Simulation summary

- ionizing electron–Mo(C2H4)(CO)3 collision in the gas phase that yields the Mo(C2H4)(CO)2 cation, a neutral CO fragment and 2 free electrons: CCSD(T)//ωB97X-D3(BJ) (remark: not checked against measurements; a ground state's spin is unsure) thermochemical reaction threshold ΔE(0 K) 9.12 eV
- gas-phase dissociative ionization e⁻ + Sn(allyl)Me3 → Sn(allyl)Me2⁺ + CH3 + 2 e⁻: CCSD(T)//ωB97X-D3(BJ) (remark: not checked against measurements) thermochemical reaction threshold ΔE(0 K) 9.09 eV
- gas-phase dissociative ionization e⁻ + La(NHMe)3 → La(NHMe)2⁺ (rearranged) + NHMe + 2 e⁻: CCSD(T)//ωB97X-D3(BJ) (remark: not checked against measurements) thermochemical reaction threshold ΔE(0 K) 8.34 eV
- gas-phase dissociative electron attachment e⁻ + LaCl3(PMe3) → LaCl3⁻ + PMe3: r2SCAN-D4//ωB97X-D3(BJ) (remark: not checked against measurements) thermochemical reaction threshold ΔE(0 K) -0.24 eV
- gas-phase dissociative ionization e⁻ + Mg(SMe)2 → Mg(SMe) + SMe⁺ (rearranged) + 2 e⁻: CCSD(T)//ωB97X-D3(BJ) (remark: not checked against measurements) thermochemical reaction threshold ΔE(0 K) 11.11 eV
- gas-phase dissociative ionization e⁻ + SiMe2(SMe) → SiMe2 + SMe⁺ (rearranged) + 2 e⁻: ωB97M-V//ωB97X-D3(BJ) (remark: not checked against measurements) thermochemical reaction threshold ΔE(0 K) 10.42 eV
- gas-phase dissociative electron attachment e⁻ + Pt(CO)3(NMe3) → Pt(CO)2(NMe3)⁻ (as loosely held pieces) + CO: PBE0-D3(BJ)//ωB97X-D3(BJ) (remark: not checked against measurements) thermochemical reaction threshold ΔE(0 K) 0.20 eV
- gas-phase ion-pair formation e⁻ + Nb(O)HEt2 → NbHEt2⁺ + O⁻ + e⁻: B2GP-PLYP-D3(BJ)//ωB97X-D3(BJ) (remark: not checked against measurements) thermochemical reaction threshold ΔE(0 K) 12.84 eV
- gas-phase dissociative electron attachment e⁻ + LaCl3(OMe2) → LaCl2(OMe2)⁻ + Cl: CCSD(T)//ωB97X-D3(BJ) (remark: not checked against measurements; spin-contaminated) thermochemical reaction threshold ΔE(0 K) 4.75 eV
- gas-phase dissociative electron attachment e⁻ + NiH(dmamp) → Ni(dmamp) + H⁻, dmamp: 1-dimethylamino-2-methyl-2-propoxo: B2GP-PLYP-D3(BJ)//ωB97X-D3(BJ) (remark: not checked against measurements; spin-contaminated; an electronic state is unsure) thermochemical reaction threshold ΔE(0 K) 2.87 eV
- gas-phase ion-pair formation e⁻ + BCl2(StBu) → BCl(StBu)⁺ + Cl⁻ + e⁻: CCSD(T)//ωB97X-D3(BJ) (remark: not checked against measurements) thermochemical reaction threshold ΔE(0 K) 7.88 eV
- gas-phase dissociative ionization e⁻ + BCl2(SMe) → BCl2 + SMe⁺ (rearranged) + 2 e⁻: r2SCAN-D4//ωB97X-D3(BJ) (remark: not checked against measurements) thermochemical reaction threshold ΔE(0 K) 12.21 eV
- gas-phase DEA pathway of Co(CF3)(CO)4 with Co(CO)4⁻ as the ionic fragment and CF3 as the neutral fragment: B2GP-PLYP-D3(BJ)//ωB97X-D3(BJ) (remark: not checked against measurements; the double hybrid and the other functionals disagree) thermochemical reaction threshold ΔE(0 K) -3.31 eV
- gas-phase ion-pair formation e⁻ + Mg(OH)(hfac) → Mg(hfac)⁺ + OH⁻ + e⁻, hfac: hexafluoroacetylacetonato: B2GP-PLYP-D3(BJ)//ωB97X-D3(BJ) (remark: not checked against measurements) thermochemical reaction threshold ΔE(0 K) 9.84 eV
- gas-phase dissociative ionization e⁻ + AlCl(NMe2) → AlCl + NMe2⁺ (rearranged) + 2 e⁻: ωB97M-V//ωB97X-D3(BJ) (remark: not checked against measurements) thermochemical reaction threshold ΔE(0 K) 7.45 eV
- isolated-molecule reaction TiCl4(thf) + e⁻ → [TiCl3(thf)]⁺ + Cl + 2 e⁻, thf: tetrahydrofuran: ωB97M-V//ωB97X-D3(BJ) (remark: not checked against measurements) thermochemical reaction threshold ΔE(0 K) 10.08 eV